crystal & space group & case & method & remark & result \\
\hline
(100)-oriented RuIn$_{3}$ surface & P4$_{2}$/mnm, #136 & 10.5 Å film & HSE06 hybrid DFT & doubtful: it includes the strain energy of another functional's geometry & surface energy 1.64 J/m2 \\
Ti3Ge & I4/mmm & Ga substituting for Ge, 1 in 9 & DFT (PBEsol) & - & substitution energy 0.34 eV \\
RuPb$_{3}$O$_{6}$ & Cmc2$_{1}$, #36 & neutral $\mathrm{Va_{O}}$ defect (site 1 of 4), 40-atom cell & rVV10 & doubtful & net spin moment of the cell 8 μB \\
Ca$_{2}$Ru$_{2}$O$_{7}$ & Imma, #74 & $\mathrm{Ir_{Ru}}$ defect (site 1 of 2), 1 in 8 & BEEF-vdW & doubtful: it includes the strain energy of another functional's geometry & substitution energy 0.90 eV \\
Y2ScTe2 & P4/mbm & (101) surface, 12.4 Å film & r2SCAN+SOC & doubtful: it includes the strain energy of another functional's geometry & surface energy 0.86 J/m2 \\
MoW$_{5}$Fe$_{2}$S$_{8}$ & P1, #1 & - & MACE-MPA-0 (machine-learned potential) & - & volume 16.7 Å³/atom \\
VW$_{4}$Si$_{10}$ & Fmmm, #69 & - & r2SCAN meta-GGA & - & energy of formation -0.33 eV/atom \\
CaSi$_{2}$O$_{5}$ & P-1, #2 & $\mathrm{In_{Si}}$ defect (site 5 of 5), 1 in 8 & DFT (PBEsol) & - & substitution energy 6.93 eV \\